First-principles data

At the PBEsol level, Ag_Cu in CuP2 in P2_1/c (on 1 of 8 sublattice sites) shows an a-axis length of 5.796 Å, a length of lattice vector b of 4.799 Å, a lattice constant c of 7.481 Å, a doped-site bond distance d_avg, averaged over the 5 nearest neighbours of 2.493 Å and a ΔV/V (per-atom volumes) of 2.121 %.

At the PBEsol level, the (001) surface plane of bcc Mo (6.3 Å slab) shows a WF of 3.90 eV. Experimentally, it has a work function of 4.53 eV (bcc, single crystal, (001) face).